{"formula": "Pt₄La₄Sr", "sg": "#87", "xc": "DFT-PBEsol", "lowest ω_opt(Γ) (< 0 if imaginary) [cm^-1]": 44.89}